First-principles data

- RbCdPBr3Cl3 (P1): PET-OMAD-S (machine-learned potential) bulk modulus B 5 GPa
- Hg5 Se1 Te4 (I-4): TM formation energy -0.08 eV/atom
- MnCo2Al (Fm-3m), +1.2% biaxial strain in the (111) plane: PBEsol mean atomic volume 11.3 A^3/atom
- K2 S4 Sn1 Sr1 (I-42m): r2SCAN static k value 9.2